Calculated properties

[r2SCAN+rVV10] Y8AuSb3Te4 (R-3m): electrons per atom (filled shells, Sb 5p) = 3.9, band centre from the Fermi level (filled shells, Sb 5p) = -2.84 eV, electrons per atom (filled shells, Te 5s) = 1.6, band centre from the Fermi level (filled shells, Te 5s) = -12.45 eV, electrons per atom (filled shells, Te 5p) = 4.6, band centre from the Fermi level (filled shells, Te 5p) = -4.08 eV
[DFT-r2SCAN] TiNi2Cu (I4/mmm): electrons per atom (filled shells, Ti 3d) = 3.0, band centre from the Fermi level (filled shells, Ti 3d) = -2.52 eV, electrons per atom (filled shells, Ni 3d) = 8.9, band centre from the Fermi level (filled shells, Ni 3d) = -2.13 eV, electrons per atom (filled shells, Cu 3d) = 9.7, band centre from the Fermi level (filled shells, Cu 3d) = -3.51 eV